monoclinic HfO2, lutetium-indium pair (Lu(Hf)–In(Hf)), total spin moment of 1 μB in the -1 charge state and 0 μB in the -2 charge state, with a metastable structure in the -2 charge state by DD-r2SCAN + one-dimensional multiphonon theory with HSE06 coupling (remark: one charge is never the lowest (negative U); the pair isn't bound at some charges; the host also self-traps holes; from an extrapolated curve; near or past the s-wave limit, so it only shows fast capture; such values missed their lab check badly, and real capture can be far faster) → direct multiphonon-emission cross section for valence-band hole capture at 300 K, q = -2 2.1e-12 cm²
Co_6/SiO2(101) (α-cristobalite, 4.9 NH2 nm⁻²), energetically best arrangement flat on the substrate by r2SCAN+rVV10 (remark: the surface is metastable, as it has a lower form; the flat form isn't level) → minimum Co–Co distance within the cluster 2.23 Å, minimum distance to surface N atoms 2.00 Å, total Bader charge of the cluster 0.01 e, net spin magnetization of the cluster by Hirshfeld partitioning 12.0 μB, adhesion energy of the cluster to the support, without cluster relaxation energy (positive = attractive) 2.58 eV